Task: estimate the DFT (r2SCAN) result for FeMoO₅ [Cm, no. 8].
Answer: max. atomic moment 2.63 μ_B, μ0M 0.00 T and magnetic energy difference ΔE = E_other − EFM (lowest-energy other order) -11 meV per magnetic atom

Task: estimate the DFT (PBE) result for EuSiF6 [R-3].
Answer: max. atomic moment 6.75 μ_B, μ0M 0.60 T and magnetic energy difference ΔE = E_other − EFM (lowest-energy other order) 0.0 meV per magnetic atom

Q: What does r2SCAN+U give for CeYb₄O₅ [I4/m, no. 87] (remark: the magnetic order is undecided)?
A: The max. atomic moment is 0.93 μ_B, the μ0M is 0.00 T, the magnitude of the spin polarization at the Fermi level is 0.0 % and the magnetic energy difference ΔE = E_other − EFM (lowest-energy other order) is -3 meV per magnetic atom.

Q: What does DFT (r2SCAN) give for Li3Cu2O4 [C2/m] (remark: the magnetic order is undecided)?
A: The max. atomic moment is 0.36 μ_B, the μ0M is 0.13 T and the magnitude of the spin polarization at the Fermi level is 100 %.